Compound  System  Method  Distance from the Au atom to its nearest neighbour, O (charge +5) [Å]  Distance from the Au atom to its nearest neighbour, O (charge +3) [Å]  Distance from the Au atom to its nearest neighbour, O (charge +1) [Å]  Distance from the Au atom to its nearest neighbour, Al (charge -1) [Å]
Al5Y3O12 garnet  Au in an interstitial position (Au_i)  DFT-r2SCAN  1.97  1.91  1.96  2.38